Computed values

When the reaction Mg-O + NH3 → Mg-NH2 + H-O of one molecule with one Mg-O bond in a-CaMgSi2O6 (at one 1.99 Å bond picked as typical, with the attacked Mg bonded to 5 O, and the leaving O to 1 Si, 1 Mg and 1 Ca at angles of 101° and 114° to the bond) is calculated with transition-state theory on r²SCAN+rVV10 (remark: not checked against measurements; a learned potential made the glass; other bonds change too; the search is unsure in glasses with a metal; the product is barely a minimum; no tunnelling or back reaction), the log₁₀ of the pseudo-first-order rate constant per bond in s⁻¹, in equilibrium with gas at 1 bar and 400 °C is -9.4 and the log₁₀ of the pseudo-first-order rate constant per bond in s⁻¹, in equilibrium with gas at 1 bar and 900 °C is -3.3. When the reaction Ge-O + NH3 → Ge-NH2 + H-O of one molecule with one Ge-O bond in a-GeO2 (at one 1.76 Å bond picked as typical, with the attacked Ge bonded to O at 1.74, O at 1.75, O at 1.76 and O at 1.77 Å, and the leaving O to 2 Ge at an angle of 126° to the bond) is calculated with transition-state theory on r²SCAN+rVV10 (remark: not checked against measurements; a learned potential made the glass; other bonds change too; may be several orders of magnitude too high; the highest of 2 saddles; rough, as the saddle's unstable mode wasn't resolved; the attacked bond doesn't fully break; a higher saddle may lie on the way; no tunnelling or back reaction), the log₁₀ of the pseudo-first-order rate constant per bond in s⁻¹, in equilibrium with gas at 1 bar and 25 °C is -17.1. When the reaction Ti-O + NH3 → Ti-NH2 + H-O of one molecule with one Ti-O bond in a-SrTiO3 (at one 1.83 Å bond picked as typical, with the attacked Ti bonded to 5 O, and the leaving O to 2 Ti and 2 Sr at angles of 90°, 94° and 129° to the bond) is calculated with transition-state theory on r²SCAN+rVV10 (remark: not checked against measurements; a learned potential made the glass; other bonds change too; the search is unsure in glasses with a metal; the attacked bond doesn't fully break; no tunnelling or back reaction), the log₁₀ of the pseudo-first-order rate constant per bond in s⁻¹, in equilibrium with gas at 1 bar and 400 °C is -7.8 and the log₁₀ of the pseudo-first-order rate constant per bond in s⁻¹, in equilibrium with gas at 1 bar and 900 °C is -2.3. We ran transition-state theory on r²SCAN+rVV10 on the reaction W-O + H2O → W-OH + H-O of one molecule with one W-O bond in a-WO3 (at one 1.83 Å bond picked as typical, with the attacked W bonded to 6 O, and the leaving O to 2 W at an angle of 112° to the bond) (remark: not checked against measurements; a learned potential made the glass; other bonds change too; its cells are open ones, with large voids; may be several orders of magnitude too high; the search is unsure in glasses with a metal; the attacked bond doesn't fully break; no tunnelling or back reaction) and found that its log₁₀ of the pseudo-first-order rate constant per bond in s⁻¹, in equilibrium with gas at 1 bar and 25 °C is -13.8. We ran transition-state theory on r²SCAN+rVV10 on the reaction Si-O + CH3OH → Si-OCH3 + H-O of one molecule with one Si-O bond in Si28B6P4O75 model of BPSG with three B and two P for every 14 Si (at one 1.66 Å bond picked for a low transition state, with the attacked Si bonded to 4 O, and the leaving O to 1 P and 1 Si at an angle of 123° to the bond) (remark: not checked against measurements; the glass is a bond-switching model; other bonds change too; may be several orders of magnitude too high; rough, as the saddle's unstable mode wasn't resolved; includes a lasting rearrangement of the glass; a higher saddle may lie on the way; no tunnelling or back reaction) and found that its log₁₀ of the pseudo-first-order rate constant per bond in s⁻¹, in equilibrium with gas at 1 bar and 25 °C is 1.4. When the reaction Si-O + HCl → Si-Cl + H-O of one molecule with one Si-O bond in a-HfSiO4 (at one 1.62 Å bond picked as typical, with the attacked Si bonded to 4 O, and the leaving O to 2 Si at an angle of 138° to the bond) is calculated with transition-state theory on r²SCAN+rVV10 (remark: not checked against measurements; a learned potential made the glass; other bonds change too; may be several orders of magnitude too high; the search is unsure in glasses with a metal; rough, as the saddle's unstable mode wasn't resolved; the attacked bond doesn't fully break; no tunnelling or back reaction), the log₁₀ of the pseudo-first-order rate constant per bond in s⁻¹, in equilibrium with gas at 1 bar and 25 °C is -25.7. When the reaction As-Se + HCl → As-Cl + H-Se of one molecule with one As-Se bond in a-As2Se3 (at one 2.4 Å bond picked as typical, with the attacked As bonded to 3 Se, and the leaving Se to 1 Se and 1 As at an angle of 97° to the bond) is calculated with transition-state theory on r²SCAN+rVV10 (remark: not checked against measurements; a learned potential made the glass; other bonds change too; the highest of 2 saddles; includes a lasting rearrangement of the glass; no tunnelling or back reaction), the log₁₀ of the pseudo-first-order rate constant per bond in s⁻¹, in equilibrium with gas at 1 bar and 400 °C is -0.7 and the log₁₀ of the pseudo-first-order rate constant per bond in s⁻¹, in equilibrium with gas at 1 bar and 900 °C is 2.3. When the reaction Al-O + H2S → Al-SH + H-O of one molecule with one Al-O bond in a-LaAlO3 (at one 1.73 Å bond picked for a low transition state, with the attacked Al bonded to 4 O, and the leaving O to 2 Al and 1 La at angles of 114° and 138° to the bond) is calculated with transition-state theory on r²SCAN+rVV10 (remark: not checked against measurements; a learned potential made the glass; other bonds change too; may be several orders of magnitude too high; the search is unsure in glasses with a metal; the attacked bond doesn't fully break; includes a lasting rearrangement of the glass; no tunnelling or back reaction), the log₁₀ of the pseudo-first-order rate constant per bond in s⁻¹, in equilibrium with gas at 1 bar and 25 °C is -14.7. We ran transition-state theory on r²SCAN+rVV10 on the reaction Si-H + HBr → Si-Br + H2 of one molecule with one Si-H bond in a-Si:H (10% H, H12Si108 cell) (at one 1.49 Å bond picked for a low transition state, with the attacked Si bonded to H at 1.49, Si at 2.32, Si at 2.32 and Si at 2.35 Å, and the leaving H to 1 Si) (remark: not checked against measurements; a learned potential made the glass; other bonds change too; some cells of the glass have a lower form; the highest of 3 saddles; a higher saddle may lie on the way; no tunnelling or back reaction) and found that its log₁₀ of the pseudo-first-order rate constant per bond in s⁻¹, in equilibrium with gas at 1 bar and 400 °C is 4.7 and its log₁₀ of the pseudo-first-order rate constant per bond in s⁻¹, in equilibrium with gas at 1 bar and 900 °C is 5.1.